Compound	Space group	Case	Functional	Result
Cs2YbBrCl3	Immm	-	PBEsol	mean electron mass 0.39 m_e
PbZrF6	Cmme	(110) surface, 9.3 Å film	HSE06	electron affinity 2.77 eV
BaLaTe₂	No. 166	-	PBEsol	lowest optical phonon at the zone centre (negative if imaginary) 86.13 cm⁻¹
NaAg₂AlF₆	No. 148	neutral Li interstitial, 30-atom supercell, referenced to the pure elements	r²SCAN	defect formation energy -0.40 eV
(010) Ni₇Zn₃ surface	No. 12	d_slab = 7.2 Å	r²SCAN	density of states within about 0.2 eV of the Fermi level 0.773 states/eV per atom; spin polarisation near the Fermi level -51.65 %; largest spin moment on one atom 0.840 μB
La2Pt4ZnGa3	P-4m2	neutral Pt-on-La antisite, 30-atom cell	PBEsol	density of states within about 0.4 eV of the Fermi level 0.532 states/eV per atom
(010) TlSbO₄ surface	No. 65	d_slab = 10.8 Å	WC	ionization energy 7.31 eV
KTlCl2	P4/mmm	Rb substituting for K, 1 in 8	mBEEF	substitution energy -0.05 eV